Calculated properties

formula, system, method, remark, result
B substituting for Si at the coincidence interface of Si-terminated CoSi2(111) with N-terminated wurtzite AlN(000-1), "one solute atom per 1.10 nm², matched at 9:13 surface cells, rotated by 13.9°, AlN strained by 0.7% and 0.7%", r2SCAN meta-GGA, "not checked against measurements; an idealized interface, with no sites tried inside the AlN; the solute relaxes over 1 Å off that site", "lowest segregation energy, referenced to a substitutional site in bulk CoSi2 (negative values favour segregation) -1.69 eV"
Ru substituting for Si at the coincidence interface of Si-terminated CoSi2(111) with two sheets of graphene, "substituting for Si 4.6 Å from the interface plane, one solute atom per 1.10 nm², matched at 3:7 surface cells, rotated by 10.9°, graphene strained by 0.1% and 0.1%", r2SCAN+rVV10, "not checked against measurements; an idealized interface, with no sites tried inside the graphene", segregation energy from substitutional solution in the CoSi2 bulk (negative when the solute is bound) -0.25 eV
titanium substituting for silicon at the Σ5 (310)[001] symmetric tilt grain boundary in fluorite CoSi2, Γ = 1/0.89 atoms/nm², r2SCAN meta-GGA, not checked against measurements; the solute relaxes over 1 Å off that site, "lowest segregation energy, referenced to a substitutional site in bulk CoSi2 (negative values favour segregation) -1.39 eV"
Al substituting for Si at the coincidence interface of Si-terminated CoSi2(111) with N-terminated WC-type TaN(0001), "substituting for Si 0.6 Å from the interface plane, one solute atom per 0.86 nm², matched at 7:12 surface cells, rotated by 10.9°, TaN strained by -2.2% and -2.2%", r2SCAN meta-GGA, "not checked against measurements; an idealized interface, with no sites tried inside the TaN; a lower structure may exist; the clean interface may be only metastable", segregation energy from substitutional solution in the CoSi2 bulk (negative when the solute is bound) -0.87 eV
Cl on the Si sublattice at the coincidence interface of Si-terminated CoSi2(111) against bcc Ta(110), "1 solute per 1.22 nm², 5:8 surface unit cell match, twist angle 24.7°, Ta strain 0.5% and -1.5%", RPBE, "not checked against measurements; an idealized interface, with no sites tried inside the Ta", "lowest segregation energy, referenced to a substitutional site in bulk CoSi2 (negative values favour segregation) -0.64 eV"